| Compound | Case | Functional | Remark | Result |
|---|---|---|---|---|
| α-cristobalite SiO2(101) with 4.9 F per nm² | ligand transfer F* + Si(CH3)4 → CH3* + SiF(CH3)3, which hands CH3 to a top Si atom (originally bonded to 3 O and 1 F), 1.63 nm² cell | r2SCAN+rVV10 | - | length of the new C-Si bond in the product 1.83 Å |
| AlN(10-10) surface without adsorbates | reaction GaH(g) → GaH* (adsorption of a growth species), periodic surface cell, 1.23 nm² | r2SCAN+rVV10 | not checked against measurements | adsorption energy (negative if bound) -2.53 eV |